* 2H-AgGaO2 (P63/mmc): PBEsol electron band mass 0.33 m_e
* NaNCO (R3m), at 2.5 GPa: SCAN (remark: doubtful: the cell isn't fully relaxed) electron band mass 0.61 m_e